formula & symmetry & system & functional & remark & result \\
\hline
PbO & Pnma & - & r2SCAN+rVV10 & - & directional harmonic mean hole mass ⟨1/mh*⟩⁻¹ 1.893 m_0 \\
WTa4C2N3 & P3m1 & neutral N-site vacancy (VN) (site 3 of 3), 40-atom cell & HSEsol & - & DOS within ~0.4 eV of EF 0.267 states/eV per atom \\
InPt2Sr2 & C2/c & (100) facet, 5.0 Å film & PBEsol & - & vacuum work function 2.71 eV \\
PtSnGe & F-43m & Ge-site Bi (BiGe), 1 in 8 & r²SCAN & - & energy of substitution 0.74 eV \\
MnInI3 & C2/m & (001) facet, 10.6 Å film & BEEF-vdW & not the ground state & ionization potential 5.85 eV \\
AgAuCa2 & Fm-3m & neutral Ag-site vacancy (VAg), 32-atom cell & r2SCAN+SOC & - & DOS within ~0.4 eV of EF 0.588 states/eV per atom \\
Al4CaSrO8 & Imm2 & O-site F (FO) (site 1 of 3), 1 in 24 & PBEsol & - & energy of substitution 2.16 eV \\
Cu3Au-type Cu3Pd & - & Pd-site Mo (MoPd), 12.5% Mo & HSE06 & - & DOS within ~0.4 eV of EF 0.333 states/eV per atom \\
IrB3 & P-6m2 & (11-20) facet, 5.8 Å film & SG4 & doubtful & DOS within ~0.2 eV of EF 0.413 states/eV per atom \\
SnN2 & Pa-3 & - & r²SCAN & - & volume 11.0 Å^3/atom \\
Bi2NiCoZr2 & P-4m2 & - & PBEsol & - & DOS within ~0.4 eV of EF 0.508 states/eV per atom; arithmetic mean of the Voigt and Reuss shear moduli 61.67 GPa; VRH-averaged elastic modulus E 159.2 GPa; isotropic Poisson ratio (VRH) 0.290; polycrystalline longitudinal sound velocity 4.530 km/s; transverse sound velocity vt of the polycrystalline aggregate 2.462 km/s \\
Ga3InPAs3 & P1 & - & r²SCAN & - & volume 23.5 Å^3/atom \\